{"compound": "a free-standing (101) film of 5 cation layers cut from tetragonal (P42/nmc) HfO2", "system": "indexed on a 3.6 × 3.6 × 5.2 Å cell, with 6 H2O taken up on each face per 45 Å² cell", "method": "r2SCAN+rVV10", "remark": "not checked against measurements; the bare film is only metastable; some molecules are loosely bound and turn easily; sensitive to the arrangement of H", "change in ionization potential relative to the bare film (from the bulk VBM, averaged over both surfaces) [eV]": -2.04}
{"compound": "substrate-free Hf0.5Zr0.5O2 film 6 cation layers thick, cut parallel to the (100) plane of the antipolar Pbca crystal", "system": "indexed on a 10.0 × 5.2 × 5.1 Å cell, Hf and Zr in alternate planes, with 2 HCl taken up on each face per 27 Å² cell", "method": "r2SCAN+rVV10", "remark": "not checked against measurements; the bare film is only metastable; sensitive to the arrangement of H", "change in ionization potential relative to the bare film (from the bulk VBM, averaged over both surfaces) [eV]": 1.02}
{"compound": "substrate-free ZrO2 film 6 cation layers thick, cut parallel to the (001) plane of the antipolar Pbca crystal", "system": "indexed on a 10.1 × 5.3 × 5.1 Å cell, with 2 × (O replaced by NH) on each face per 53 Å² cell", "method": "one-shot HSE06 on r2SCAN+rVV10 orbitals and geometries", "remark": "not checked against measurements; the bare film is only metastable; sensitive to the arrangement of H", "change in ionization potential relative to the bare film (from the bulk VBM, averaged over both surfaces) [eV]": -0.14}